A Cl atom (in Cl3Zr; bonded to Zr; accepting an H bond from O; Cl-Zr 2.42 Å; one of 2 alike) of the adsorbed product of the step O-H* + ZrCl4 → O-ZrCl3* + HCl on hydroxylated α-Al2O3 (0001) facet with bridge-bonded OH at a surface concentration of 15.3/nm² (coverage 0.73 × 10¹⁴ cm⁻²) was studied in r²SCAN ΔSCF on r²SCAN+rVV10 geometries (remark: not checked against measurements; the product may have lower forms), where its Cl 2p3/2 XPS chemical shift referenced to the Cl atom bonded to Zr in the free ZrCl4 molecule equals -3.20 eV, its Cl 2p3/2 BE shift, initial-state part (reference: Cl bonded to Zr in gas-phase ZrCl4) equals -2.39 eV and its final-state term of ΔBE(Cl 2p3/2) vs. gas-phase ZrCl4 (reference Cl bonded to Zr) equals -0.81 eV.